{"formula": "vapor-phase oxidative addition Ir(Me-amd)(CO) + Si2H6 ⟶ Ir(Me-amd)(SiH3)2(CO)", "case": "Me-amd: N,N'-dimethylacetamidinate", "xc": "ωB97M-V//ωB97X-D3(BJ)", "remark": "this method missed its lab check on transition metals' reaction enthalpies", "reaction enthalpy ΔHr (298 K) [kJ/mol]": -288.4, "Gibbs free energy of reaction at 100 °C and 1 bar [kJ/mol]": -220.4, "Gibbs free energy of reaction at 200 °C and 1 bar [kJ/mol]": -201.9, "Gibbs free energy of reaction at 300 °C and 1 bar [kJ/mol]": -183.6, "Gibbs free energy of reaction at 400 °C and 1 bar [kJ/mol]": -165.4}